Computed values

We ran time-dependent r2SCAN on CaLiPb (space group No. 187) and found that its main peak of electron energy loss by TDDFT is 11.7 eV.
When Sc2Fe2Si2C (space group C2/m) is calculated with time-dependent LDA, the main peak of electron energy loss by TDDFT is 18.9 eV.
When Br6IrMg (space group No. 5) is calculated with time-dependent r2SCAN, the main peak of electron energy loss by TDDFT is 20.7 eV.
When MgRu4Si3 (space group Im-3m) is calculated with time-dependent r2SCAN, the main peak of electron energy loss by TDDFT is 24.7 eV.
When EuAl2S4 (space group Fddd) is calculated with time-dependent r2SCAN, the main peak of electron energy loss by TDDFT is 18.0 eV.
We ran time-dependent r2SCAN on HoRh2P2 (space group P4/nmm) and found that its main peak of electron energy loss by TDDFT is 21.3 eV.
We ran time-dependent LDA on B2Ir3U (space group No. 191) and found that its main peak of electron energy loss by TDDFT is 31.4 eV.
When Cl6IrMn (space group No. 225) is calculated with time-dependent r2SCAN, the main peak of electron energy loss by TDDFT is 21.9 eV.